Calculated properties

When Ca3Zn2In3 [Cmcm] is calculated with r2SCAN, the bare plasma frequency ωpl is 3.63 eV, the √⟨v_F²⟩ is 4.88 ×10⁵ m/s, the λ × ρ0 is 19.8 ×10⁻¹⁶ Ω m², the smallest principal plasma frequency is 2.73 eV, the ωp,max is 4.56 eV and the resistivity × MFP along the best axis is 12.1 ×10⁻¹⁶ Ω m².

When Ga2Te3 [Cm] is calculated with r2SCAN+rVV10, the bare plasma frequency ωpl is 2.28 eV, the √⟨v_F²⟩ is 5.15 ×10⁵ m/s, the λ × ρ0 is 50.2 ×10⁻¹⁶ Ω m², the smallest principal plasma frequency is 0.41 eV, the ωp,max is 3.88 eV and the resistivity × MFP along the best axis is 17.4 ×10⁻¹⁶ Ω m².

When Ni9Al3C [P4/mmm] is calculated with r2SCAN, the bare plasma frequency ωpl is 2.15 eV, the √⟨v_F²⟩ is 1.80 ×10⁵ m/s, the λ × ρ0 is 20.8 ×10⁻¹⁶ Ω m², the smallest principal plasma frequency is 1.70 eV, the ωp,max is 2.34 eV and the resistivity × MFP along the best axis is 18.0 ×10⁻¹⁶ Ω m².

When SrPtGe2Si [I4mm] is calculated with r2SCAN, the bare plasma frequency ωpl is 5.02 eV, the √⟨v_F²⟩ is 7.92 ×10⁵ m/s, the λ × ρ0 is 16.3 ×10⁻¹⁶ Ω m², the smallest principal plasma frequency is 4.53 eV, the ωp,max is 5.25 eV and the resistivity × MFP along the best axis is 15.5 ×10⁻¹⁶ Ω m².

When TaW3 [Cmmm] is calculated with r2SCAN, the bare plasma frequency ωpl is 6.48 eV, the √⟨v_F²⟩ is 8.46 ×10⁵ m/s, the λ × ρ0 is 10.8 ×10⁻¹⁶ Ω m², the smallest principal plasma frequency is 6.16 eV, the ωp,max is 6.70 eV and the resistivity × MFP along the best axis is 9.90 ×10⁻¹⁶ Ω m².

We ran r2SCAN+rVV10 on Ba3Sn2N2 [P21/m] and found that its bare plasma frequency ωpl is 2.03 eV, its √⟨v_F²⟩ is 4.98 ×10⁵ m/s, its λ × ρ0 is 59.9 ×10⁻¹⁶ Ω m², its smallest principal plasma frequency is 0.51 eV, its ωp,max is 3.41 eV and its resistivity × MFP along the best axis is 21.2 ×10⁻¹⁶ Ω m².

We ran r2SCAN on Y2ScGa6 [P6/mmm] and found that its bare plasma frequency ωpl is 4.62 eV, its √⟨v_F²⟩ is 6.56 ×10⁵ m/s, its λ × ρ0 is 15.7 ×10⁻¹⁶ Ω m², its smallest principal plasma frequency is 4.06 eV, its ωp,max is 4.87 eV and its resistivity × MFP along the best axis is 14.6 ×10⁻¹⁶ Ω m².

We ran r2SCAN on ordered LaCu2Ga0.5Al0.5 [P-3m1] and found that its bare plasma frequency ωpl is 4.22 eV, its √⟨v_F²⟩ is 4.38 ×10⁵ m/s, its λ × ρ0 is 14.5 ×10⁻¹⁶ Ω m², its smallest principal plasma frequency is 3.15 eV, its ωp,max is 4.66 eV and its resistivity × MFP along the best axis is 13.6 ×10⁻¹⁶ Ω m².